First-principles data

Calculations on Hf₃Zr₃PdSb₂ in P6̄2m with r2SCAN yield a near-Fermi-level density of states (DOS, window half-width ≈ 0.2 eV) of 0.584 states/eV per atom.

Calculations on La₂Rh₄FeBi₃ in P4̄m2 with HISS (remark: not the ground state) yield a computed electronic band gap of 0.00 eV.